According to PBE0-D3(BJ), gaseous BeEt2 has a d(Be-C), centre to ligand of 1.688 Å, a partial charge on the central Be from IAO population analysis of 1.39 e and a Bader charge of the central Be atom of 1.69 e.